DFT results

With rev-vdW-DF2, we obtain for the reaction HCOOH* → COOH* + H* on Ir(211) precovered with 1.6 (Cp) per nm² (1.82 nm² cell) a breaking C-H bond distance at the TS of 1.18 Å, a magnitude of the imaginary frequency at the transition state in the rigid-slab approximation of 296 cm^-1, a q_Bader(ads) at the TS of -0.36 e and a ΔE_ZPE‡ for the forward reaction of -0.07 eV.